DFT results

1. hexagonal BaNiAl9 in P6_3/mmc, hexagonal: r²SCAN real part ε_1 of the complex permittivity for 633 nm light -8.6, Im(ε) at 633 nm 35
2. tetragonal SrRhPd2B in P4/mmm, tetragonal: r²SCAN real part ε_1 of the complex permittivity for 633 nm light -2.0, Im(ε) at 633 nm 27
3. rhombohedral SrPd4Ga2Al in R-3m, rhombohedral: r²SCAN real part ε_1 of the complex permittivity for 633 nm light -9.6, Im(ε) at 633 nm 9.7
4. Ir4SnSi3 in Pm: r²SCAN real part ε_1 of the complex permittivity for 633 nm light 11, Im(ε) at 633 nm 12
5. Y6Ge2PSe3 in C2/m: r²SCAN real part ε_1 of the complex permittivity for 633 nm light 5.6, Im(ε) at 633 nm 9.1
6. Ba2MgIn3 in Cm: r²SCAN real part ε_1 of the complex permittivity for 633 nm light 0.94, Im(ε) at 633 nm 24
7. monoclinic Pd8Ga2S in C2/m, monoclinic: r²SCAN real part ε_1 of the complex permittivity for 633 nm light 0.12, Im(ε) at 633 nm 19
8. LaPt in Cmcm: r²SCAN real part ε_1 of the complex permittivity for 633 nm light 6.1, Im(ε) at 633 nm 12
9. tetragonal Ni5Zn4Ga in P4/mmm, tetragonal: r²SCAN real part ε_1 of the complex permittivity for 633 nm light -8.1, Im(ε) at 633 nm 14
10. V5Cr4Au in P4/mmm: r²SCAN real part ε_1 of the complex permittivity for 633 nm light 13, Im(ε) at 633 nm 22
11. Ti6Al2N in I4/mmm: r²SCAN real part ε_1 of the complex permittivity for 633 nm light 5.3, Im(ε) at 633 nm 16
12. Sr2Rh4AgSn3 in P-4m2: r²SCAN real part ε_1 of the complex permittivity for 633 nm light -3.2, Im(ε) at 633 nm 15
13. tetragonal IrPd2Zn5 in I4/mmm, tetragonal: r²SCAN real part ε_1 of the complex permittivity for 633 nm light -9.9, Im(ε) at 633 nm 15
14. tetragonal La2Pd3ZnSb4 in P-4m2, tetragonal: r²SCAN real part ε_1 of the complex permittivity for 633 nm light 4.5, Im(ε) at 633 nm 20
15. monoclinic La3Ir2Ga3 in C2/m, monoclinic: r²SCAN real part ε_1 of the complex permittivity for 633 nm light -1.0, Im(ε) at 633 nm 21
16. orthorhombic La5Al2 in Ibam, orthorhombic: r²SCAN real part ε_1 of the complex permittivity for 633 nm light -8.7, Im(ε) at 633 nm 26
17. Zr2AsSe6 in C2/m: r²SCAN+rVV10 real part ε_1 of the complex permittivity for 633 nm light 4.7, Im(ε) at 633 nm 8.8
18. MgIn2Sn in P4mm: r²SCAN real part ε_1 of the complex permittivity for 633 nm light -40, Im(ε) at 633 nm 22
19. tetragonal Ca2Rh5SnSi2 in P4/mbm, tetragonal: r²SCAN real part ε_1 of the complex permittivity for 633 nm light -2.6, Im(ε) at 633 nm 19
20. Sm2RuGe2 in C2/m: r²SCAN real part ε_1 of the complex permittivity for 633 nm light 5.6, Im(ε) at 633 nm 16
21. tetragonal SrCuTe2Se4 in I-42m, tetragonal: r²SCAN+rVV10 real part ε_1 of the complex permittivity for 633 nm light -1.7, Im(ε) at 633 nm 7.1
22. cubic Ca6Mg23 in Fm-3m, cubic: r²SCAN real part ε_1 of the complex permittivity for 633 nm light -19, Im(ε) at 633 nm 12
23. cubic MnCuAu2 in Fm-3m, cubic: r²SCAN real part ε_1 of the complex permittivity for 633 nm light -6.6, Im(ε) at 633 nm 16
24. monoclinic CuAu3Ge in P2_1/m, monoclinic: r²SCAN real part ε_1 of the complex permittivity for 633 nm light -12, Im(ε) at 633 nm 25